DFT results

a free-standing (010) film of 6 cation layers cut from antipolar orthorhombic (Pbca) ZrO2, indexed on a 10.1 × 5.3 × 5.1 Å cell, with 2 × (O replaced by 2 F) on each face per 51 Å² cell / r2SCAN+rVV10 (remark: not checked against measurements) / surface stress component parallel to the 5.08 Å lattice vector (positive = tensile) -0.45 N/m / surface stress τ transverse to the 5.08 Å unit-cell edge (τ > 0 tensile) -0.47 N/m / absolute off-diagonal component of the surface stress tensor, with one axis along the 5.08 Å cell edge 0.01 N/m